Calculated properties

Q: What does DFT (LDA) give for a two-dimensional (2D) nanosheet of BiOI (biaxial in-plane strain ε = +1.5%)?
A: The CBM effective mass is 0.17 m₀.

Q: What does DFT (LDA) give for ZrGeO4 (I4_1/amd, no. 141)?
A: The CBM effective mass is 0.59 m₀.

Task: estimate the AM05+U result for ScCsSe2 (R-3m, no. 166).
Answer: CBM effective mass 0.51 m₀

Task: estimate the N12 result for KInCl3 (R-3).
Answer: CBM effective mass 0.63 m₀

Task: estimate the r2SCAN+D3(BJ) result for SbSeI (P6_3mc, no. 186).
Answer: CBM effective mass 2.70 m₀

Q: What does DFT-PBEsol give for R-phase BiFeO3 (+2% (11-20) biaxial strain, out-of-plane dimension fixed) (remark: doubtful)?
A: The CBM effective mass is 6.41 m₀.

Task: estimate the HSE06+D3 result for Hf4SnS9Se (P3m1, no. 156) (external pressure of 8 GPa).
Answer: CBM effective mass 0.47 m₀

Q: What does DFT-r2SCAN give for ZnTe (P6422) (at 6 GPa)?
A: The CBM effective mass is 0.24 m₀.
As measured, ZnTe (F-43m) at ambient pressure has an electron mass of 0.124 m_e (conduction band edge).

Q: What does DFT-HSE06 give for Y2SnTe4 (Cm)?
A: The CBM effective mass is 0.35 m₀.

Task: estimate the TASK result for Sr2CaNAs (Imma, no. 74).
Answer: CBM effective mass 0.33 m₀

Task: estimate the DFT-r2SCAN result for W2CrS4Se2 (P3m1).
Answer: CBM effective mass 1.48 m₀

Q: What does r2SCAN+D3(BJ) give for C5F2BrI2N (P21/c)?
A: The CBM effective mass is 1.89 m₀.

Q: What does DFT-PBEsol give for CaRhO6Br (P312) (on the lattice of SrRhO6Br) (remark: doubtful: two programs disagree under PBEsol)?
A: The CBM effective mass is 1.75 m₀.

Task: estimate the DFT-r2SCAN result for Pb2GeSe4 (P21/m).
Answer: CBM effective mass 0.28 m₀

Task: estimate the DFT-PBEsol result for NaZnF3 (R3c, no. 161).
Answer: CBM effective mass 0.48 m₀

Q: What does GFN1-xTB (tight binding) give for WMo2Se6 (P-6m2, no. 187) (-1.5% (0001) biaxial strain) (remark: doubtful: it relaxed to a cell whose proportions differ from the given one's by over 8%)?
A: The CBM effective mass is 0.84 m₀.

Task: estimate the DFT-PBEsol result for MgScInSiO6 (R3, no. 146).
Answer: CBM effective mass 0.41 m₀

Q: What does rev-vdW-DF2 give for Al2SnSi3O11 (P1, no. 1)?
A: The CBM effective mass is 0.70 m₀.

Q: What does DFT-PBEsol give for Ba2C3 (Pnnm)?
A: The CBM effective mass is 0.90 m₀.

Task: estimate the DFT-PBEsol result for Cd2ScBiO6 (R3).
Answer: CBM effective mass 0.24 m₀

Q: What does r2SCAN+D3(BJ) give for C4Br4S3 (P-1) (on the lattice of C4Cl4S3)?
A: The CBM effective mass is 1.44 m₀.

Task: estimate the DFT-PBEsol result for Al5B2P5As2 (Imm2, no. 44).
Answer: CBM effective mass 0.43 m₀

Q: What does AM05 give for Ga2TeSe2 (P1, no. 1)?
A: The CBM effective mass is 0.15 m₀.

Q: What does HSE12 give for C9H3I2NO2S (C2/c, no. 15) (remark: doubtful)?
A: The CBM effective mass is 4.61 m₀.

Task: estimate the DFT-PBEsol result for Rb2FeO4 (Cmcm, no. 63) (remark: doubtful).
Answer: CBM effective mass 3.19 m₀

Task: estimate the r2SCAN+D3(BJ) result for TiN2O6F2 (P-3m1, no. 164).
Answer: CBM effective mass 0.96 m₀

Task: estimate the rev-vdW-DF2 result for La2GeCl2 (R-3m, no. 166) (+0.8% (0001) biaxial strain).
Answer: CBM effective mass 0.38 m₀

Q: What does DFT-PBEsol give for ordered Sc0.5Al0.5N (C2/m, no. 12)?
A: The CBM effective mass is 0.34 m₀.

Q: What does DFT-HSE06 give for Li2BaSiO4 (I-42m, no. 121) (+2% (100) biaxial strain, out-of-plane dimension fixed)?
A: The CBM effective mass is 0.50 m₀.

Q: What does HSEsol give for CsCdIrCl6 (P312, no. 149) (remark: doubtful)?
A: The CBM effective mass is 3.13 m₀.

Task: estimate the HSE06+D3 result for ZrSe2O6 (P-3m1) (+1.5% biaxial strain in the (0001) plane) (remark: doubtful: it relaxed to a cell whose proportions differ from the given one's by over 8%).
Answer: CBM effective mass 0.82 m₀

Task: estimate the HSE06+D3(BJ) result for C38H40Cl6N6O2S2 (P-1, no. 2) (remark: doubtful).
Answer: CBM effective mass 1.11 m₀